| compound | space group | system | functional | remark | relative energy vs. the run started from ferromagnetic order [meV per Fe atom] |
|---|---|---|---|---|---|
| rhombohedral FeLaO$_{3}$ | R$\bar{3}$c, no. 167 | no spin | PBE | doubtful: it includes the strain energy of another functional's geometry | 533.0 |
| calcite-type BFeO$_{3}$ | - | no spin | r2SCAN | doubtful | 1161 |
| antiperovskite CFe$_{3}$Ga | - | no spin | PBEsol | doubtful: it includes the strain energy of another functional's geometry | 42.02 |
| orthorhombic FeGeSn | Ima2, no. 46 | no spin | PBE+D2 | doubtful: it includes the strain energy of another functional's geometry | 185.2 |
| tetragonal AsFeSY | P4/nmm, no. 129 | spins alternating (001) planes | SCAN | doubtful: it includes the strain energy of another functional's geometry | -5.33 |
| orthorhombic F$_{3}$FeNa | Cmcm, no. 63 | no spin | PW91 | doubtful: it includes the strain energy of another functional's geometry | 1741 |
| monoclinic FeNbO$_{2}$Se$_{2}$ | P2/m, no. 10 | no spin | rev-vdW-DF2 | - | 33.89 |
| InFe2GaO6 | P-3m1 | spins alternating (0001) planes | PBE+U | doubtful: it includes the strain energy of another functional's geometry | -28.12 |
| antiperovskite Fe3GaN | Pm-3m | no spin | r2SCAN | doubtful: it includes the strain energy of another functional's geometry | 422.5 |
| hexagonal Fe$_{3}$Sn | P6$_{3}$/mmc, no. 194 | no spin | WC | doubtful: it includes the strain energy of another functional's geometry | 375.4 |
| tetragonal As$_{2}$FeRbZr | I$\bar{4}$m2, no. 119 | no spin | LDA | doubtful: it includes the strain energy of another functional's geometry | 209.1 |
| alpha-FeO$_{4}$S | - | spins alternating (001) planes | revPBE | doubtful: it includes the strain energy of another functional's geometry | -10.06 |